First-principles data

compound & theory & remark & Al_Ti defect formation energy with chemical potentials from solid Al and solid Ti [eV] \\
\hline
Al in place of one Ti atom 4.5 Å below the Ti(0001) surface & RPBE on rescaled rev-vdW-DF2 geometries & the same calculation in rev-vdW-DF2 missed its lab check on pure metals; magnetic, but relaxed without spin & -0.96 \\